Calculated properties

crystal; symmetry; method; shortest interatomic distance [Å]
monoclinic Ce2AuP2O; C2/m, #12; PBEsol; 2.204